| compound | symmetry | method | width of the hyperbolic frequency range [eV] | avg. Im ε_inter for λ from 800 to 2500 nm |
|---|---|---|---|---|
| Sr-Mg-Cu compound SrMgCu | C2/m | r2SCAN | 0.00 | 34 |
| Ca-Mg-Rh compound Ca3Mg9Rh2 | Immm | r2SCAN | 0.00 | 41 |
| Ba-La-Au-Zn compound BaLaAu2Zn2 | P-3m1 | r2SCAN | 0.00 | 40 |
| Y2Pt4ZnGe3 (yttrium platinum zinc germanide) | P-4m2 | r2SCAN | 0.00 | 31 |